First-principles data

LaIr5 on ZnTe(110)
functional: r2SCAN with HSE06 band edges
remark: this method failed its lab check
Φ<sub>Bn</sub>: 0.88 eV
Φ<sub>Bp</sub>: 1.08 eV

cubic Ca(100)/SnSe(010) (Cmcm) stack
functional: r2SCAN+rVV10 with HSE06 band edges
remark: this method failed a lab check: a barrier's change between two metals on one substrate
Φ<sub>Bn</sub>: -0.20 eV
Φ<sub>Bp</sub>: 0.69 eV

F as an interstitial at the interface of In0.5Ga0.5P on GaAs(001), 1.56×10¹⁴ per cm²
functional: HSE
relative energy of an interstitial in the bulk of GaAs (main interface site as zero): 0.25 eV
relative energy of the interface interstitial (main interface site as zero): 0.00 eV
relative energy of an interstitial in the bulk of In<sub>0.5</sub>Ga<sub>0.5</sub>P (main interface site as zero): 0.27 eV

single-layer PtS<sub>2</sub>/Hf(10-10) interface
functional: r2SCAN+rVV10 with HSE06 band edges
remark: the sheet didn't stay whole; this method failed a lab check: a barrier's change between two contacts, against spectra
Φ<sub>Bn</sub>: 2.179 eV
Φ<sub>Bp</sub>: 0.471 eV

TiNi<sub>2</sub>Ga/6H-SiC(0001) Schottky junction
functional: r²SCAN
interface energy: 1.86 J/m2

In0.75Al0.25As0.8125P0.1875/In0.9375Ga0.0625P on InP(001)
functional: HSE06+SOC
conduction band step from the first layer to the second layer: 0.035 eV
valence band step from the second layer to the first layer: 0.272 eV
computed E<sub>g</sub>(first layer): 1.058 eV
computed E<sub>g</sub>(second layer): 1.365 eV

largely disordered CrY in contact with Al<sub>2</sub>O<sub>3</sub>
functional: r²SCAN
remark: a learned potential made the glass; this method failed its lab check
effective gate work function φ<sub>m</sub>,eff: 3.247 eV

Pt(111)/polar orthorhombic hafnia-structured HfO<sub>2</sub>(210) interface
functional: r2SCAN+rVV10
remark: this method failed a lab check: a work of adhesion's change between two substrates
interface separation energy: 1.57 J/m2
min(W<sub>sep</sub>, 2γ_metal): 1.57 J/m2
contact angle θ: 104 deg

Cmcm FeAl6(001) on Pmc21 InGaN2(010) [wurtzite (10-10)]
functional: r2SCAN+rVV10
remark: this method failed a lab check: work of separation
work of separation per unit area: 2.47 J/m2

Cd<sub>3</sub>Nb in contact with Al<sub>2</sub>O<sub>3</sub>
functional: r²SCAN
remark: a learned potential made the glass; this method failed a lab check: effective work function on HfO₂
effective gate work function φ<sub>m</sub>,eff: 3.901 eV

P-3m1 Ag2F(10-10) on P63/mmc LiNbO2(0001)
functional: r2SCAN+rVV10
shortest film–substrate distance: 1.80 angstrom
interface dipole barrier: 3.31 eV

CuPd(110) on SnO2(101) (rutile structure)
functional: r2SCAN+rVV10
interfacial distance: 1.56 angstrom

tetragonal WSi<sub>2</sub>(001) with a tetragonal ZrO<sub>2</sub>(001) overlayer
functional: r2SCAN+rVV10
remark: carriers leaked into the film; this method missed its lab check
out-of-plane high-frequency dielectric constant of the film: 4.71

Nb<sub>3</sub>Ba in contact with ZrO<sub>2</sub>
functional: r²SCAN
remark: a learned potential made the glass
Φ<sub>m</sub> of the separated electrode: 2.493 eV
unrelaxed W<sub>sep</sub>: 2.564 J/m2

tetragonal MgF<sub>2</sub>(110) with a cubic CoGa(110) overlayer
functional: r2SCAN+rVV10
shortest film–substrate distance: 2.21 angstrom
interface dipole barrier: 0.24 eV

AuAl2 on Ga2AsSb(110)
functional: r2SCAN with HSE06 band edges
remark: this method failed a lab check: a barrier's change between two contacts on one III–V crystal; this method failed a lab check: a barrier's change between two nitrides or other such compounds on Si or Ge
Φ<sub>Bn</sub>: 0.05 eV
Φ<sub>Bp</sub>: 0.36 eV

I4/mmm SnF4(001) on F-43m InP(100)
functional: r2SCAN+rVV10
shortest film–substrate distance: 2.10 angstrom
interface dipole barrier: 1.45 eV

P63/mmc BaNiO3(11-20) on Fm-3m PbTe(110)
functional: r2SCAN+rVV10 with HSE06 band edges
valence band step from the substrate to the film: -2.85 eV

rhombohedral MoS<sub>2</sub>(0001) with a monoclinic TaSe<sub>3</sub>(001) overlayer
functional: r2SCAN+rVV10
remark: this method failed a lab check: work of separation
work of separation per unit area: 0.27 J/m2

P-4m2 AlGaAs2(112) [zincblende (110)] on P21/c La2Si2O7(011)
functional: r2SCAN+rVV10 with HSE06 band edges
valence band step from the substrate to the film: 2.64 eV
conduction band step from the substrate to the film: -2.56 eV

bilayer Sb<sub>2</sub>S<sub>2</sub>O
functional: r2SCAN+rVV10
separation energy per unit area: 0.359 J/m2
interlayer sliding stiffness: 20.4 GPa/nm
vdW gap between facing atomic planes: 2.031 angstrom

hexagonal ThNi<sub>2</sub>(10-10)/tetragonal ZnSb<sub>2</sub>O<sub>6</sub>(101) stack
functional: r2SCAN+rVV10 with HSE06 band edges
remark: this method failed a lab check: a barrier's change between two metals on one substrate
Φ<sub>Bn</sub>: -0.77 eV
Φ<sub>Bp</sub>: 3.58 eV

tetragonal ZnSnP<sub>2</sub>(100)/tetragonal AlInAs<sub>2</sub>(001) [zincblende (100)] interface, fit 3
functional: r2SCAN+rVV10
remark: not checked against measurements
valence band step from the substrate to the film: 0.03 eV
conduction band step from the substrate to the film: 0.18 eV

largely disordered VZr in contact with Al<sub>2</sub>O<sub>3</sub>, with 2 interfacial O atoms per nm²
functional: r²SCAN
remark: a learned potential made the glass; this method failed its lab check
effective gate work function φ<sub>m</sub>,eff: 3.555 eV

Er<sub>2</sub>Mg<sub>2</sub>O<sub>5</sub> deposited on GaN
functional: dielectric-dependent PBE0
remark: a learned potential made the glass; 4f levels left out
computed dielectric film band gap (E<sub>g</sub>): 5.691 eV

orthorhombic PtGe<sub>2</sub>(010)/cubic MgO(100) stack
functional: r2SCAN+rVV10 with HSE06 band edges
remark: this method failed a lab check: a barrier's change between two metals on one substrate
Φ<sub>Bn</sub>: 2.61 eV
Φ<sub>Bp</sub>: 4.08 eV

rhombohedral Sb<sub>2</sub>Te<sub>3</sub>(0001) with a rhombohedral Ba<sub>3</sub>V<sub>2</sub>O<sub>8</sub>(0001) overlayer
functional: r2SCAN+rVV10
work of separation per unit area: 0.25 J/m2
shortest film–substrate distance: 3.50 angstrom
interface dipole barrier: -0.46 eV

cubic Al(110) with an orthorhombic LaScO<sub>3</sub>(100) overlayer
functional: r2SCAN+rVV10
remark: this method missed its lab check
out-of-plane high-frequency dielectric constant of the film: 4.65

P6/mmm YB2(10-11) on P4/mmm K2PdCl4(001)
functional: r2SCAN+rVV10
shortest film–substrate distance: 2.16 angstrom
interface dipole barrier: 0.78 eV

Pd(111)/MoSi<sub>2</sub>(101) interface
functional: r2SCAN+rVV10
remark: this method failed its lab check
interface separation energy: 4.33 J/m2
min(W<sub>sep</sub>, 2γ_metal): 3.78 J/m2
contact angle θ: 0 deg

single-layer ZrSe<sub>3</sub>/Cr(100) interface
functional: r2SCAN+rVV10
remark: the sheet didn't stay whole
unrelaxed work of adhesion: 5.192 J/m2
interlayer distance: 1.748 angstrom
contact work function: 4.201 eV
sheet-induced vacuum level shift: 0.861 eV

I-42d CdSnAs2(101) on I-42d ZnSnAs2(101), fit 2
functional: HSE
remark: not checked against measurements
valence band step from the substrate to the film: 0.02 eV
conduction band step from the substrate to the film: -0.46 eV